DFT results

| Crystal | Symmetry | Theory | Nearest neighbours (Ni–Cl) [Å] | Nearest neighbours (Cs–Cl) [Å] |
|---|---|---|---|---|
| Cs3NiCl5 | C2/m, #12 | r2SCAN+U+rVV10 | 2.25 | 3.39 |